{"formula": "Co3Pt intermetallic", "sg": "I4/mmm, #139", "case": "uniaxially strained by -1.5% along [001]", "xc": "BEEF-vdW", "net magnetic moment [μB per atom]": 1.4}
{"formula": "Y4AsSb2Se", "sg": "Cmmm", "xc": "HISS", "remark": "doubtful: it includes the strain energy of another functional's geometry", "energy relative to the P2/m order [meV/atom]": 12.99}
{"formula": "NbPbAs (niobium lead arsenide)", "sg": "P4/nmm, #129", "xc": "vdW-DF-C09", "volume [Å³ per atom]": 21}
{"formula": "Zr3Ru4Ge4 (zirconium ruthenium germanide)", "sg": "Immm, #71", "xc": "PET-OMAD-S (machine-learned potential)", "volume [Å³ per atom]": 16}
{"formula": "Tl2MnNiF7 (thallium manganese nickel fluoride)", "sg": "Imma, #74", "xc": "PBE+U", "net magnetic moment [μB per atom]": 0.2}
{"formula": "La2GeBr2", "sg": "P-3m1, #164", "xc": "vdW-DF-C09", "bulk modulus [GPa]": 33}
{"formula": "Ti3S (titanium sulfide)", "sg": "P6322, #182", "xc": "mBEEF", "volume [Å³ per atom]": 17}
{"formula": "Pt2NiPdGe2", "sg": "P-4m2", "xc": "HSE", "calculated band gap [eV]": 0.0}
{"formula": "Ni2PdAuSn2 intermetallic", "sg": "P4/nmm, #129", "xc": "GGA-PBEsol", "formation energy [eV per atom]": -0.2}
{"formula": "OF2 (oxygen difluoride)", "sg": "Fm-3m, #225", "xc": "DFT-LDA", "calculated band gap [eV]": 0.0}
{"formula": "WInO4", "sg": "Cmmm", "case": "+2% uniaxial strain along [010]", "xc": "AM05", "calculated band gap [eV]": 0.0}
{"formula": "YGaPbSi", "sg": "P4/mmm", "xc": "SevenNet-l3i5 (machine-learned potential)", "elastic constant C44 [GPa]": 11.59, "Poisson's ratio (Hill average)": 0.397, "longitudinal speed of sound in a polycrystal [km/s]": 3.283, "transverse speed of sound in a polycrystal [km/s]": 1.356, "elastic Debye temperature [K]": 160.0}